With r2SCAN+SOC, we obtain for Zr3In (space group P63/mmc) a ΔHf of -0.29 eV/atom. With MS1, we obtain for Au2SnSb (space group R3m) (remark: doubtful: it includes the strain energy of another functional's geometry) a ΔHf of -0.13 eV/atom. With r2SCAN-L, we obtain for SrCaTe2 (space group P4/mmm) a ΔHf of -1.88 eV/atom. Calculations on Ta2Sn2S7Se (space group P3m1) with r2SCAN+SOC (remark: doubtful: it includes the strain energy of another functional's geometry) yield a ΔHf of -0.78 eV/atom. With MS-B86bl, we obtain for NaAlS2 (space group R-3m) a ΔHf of -1.19 eV/atom. With PET-OMat-S (machine-learned potential), we obtain for AuCuInGaSe4 (space group I-4) a ΔHf of -0.39 eV/atom. With HSE06+D3(BJ), we obtain for OsOBr2 (space group Immm) a ΔHf of -0.58 eV/atom. Calculations on TiW2RuN2 (space group Imm2) with HSE yield a ΔHf of -0.44 eV/atom. Calculations on RbK4AuSb2 (space group R-3m) with MACE-MPA-0+D3(BJ) (machine-learned potential) yield a ΔHf of -0.48 eV/atom. Calculations on AgPtNiZn (space group I-4m2) with DFT-LDA (remark: doubtful: it includes the strain energy of another functional's geometry) yield a ΔHf of -0.10 eV/atom. Calculations on TlZnRhI6 (space group P312) with HSE yield a ΔHf of -0.64 eV/atom. With DFT-LDA, we obtain for SrCaCl4 (space group P4/mmm) (1/1 SL) (remark: doubtful: it includes the strain energy of another functional's geometry) a ΔHf of -2.66 eV/atom. Calculations on Mo6AlGe (space group Pm-3) with r2SCAN+SOC yield a ΔHf of -0.22 eV/atom. With MS2, we obtain for Ti3CuN (space group P63/mmc) a ΔHf of -0.72 eV/atom. Calculations on Ge3Si (space group R3m) with DFT-LDA yield a ΔHf of 0.01 eV/atom. Calculations on RbSr2Ca3 (space group P4/mmm) with r²SCAN yield a ΔHf of 0.09 eV/atom. With r2SCAN+rVV10, we obtain for Ag3ZrF7 (space group Cm) a ΔHf of -2.50 eV/atom. With r²SCAN, we obtain for Al3GaS2Se4 (space group Cm) a ΔHf of -0.97 eV/atom. Calculations on cubic antiperovskite Ba3SnO with AM05 yield a ΔHf of -1.54 eV/atom. With GGA-PBEsol, we obtain for SrCaIr2Fe2Sn4 (space group C222) (remark: not the ground state) a ΔHf of -0.19 eV/atom. Calculations on In3AlAsSb3 (space group Cm) with PBEsol+D3(BJ) (remark: doubtful: it includes the strain energy of another functional's geometry) yield a ΔHf of -0.02 eV/atom. Calculations on Ti3MoSi2 (space group Fmm2) with r2SCAN+SOC yield a ΔHf of -0.67 eV/atom. Calculations on Hf2NbCN (space group R3m) with optB86b-vdW (remark: doubtful: it includes the strain energy of another functional's geometry) yield a ΔHf of -1.13 eV/atom. Calculations on La4SiSeS2 (space group P2/m) with GGA-PBEsol yield a ΔHf of -1.81 eV/atom.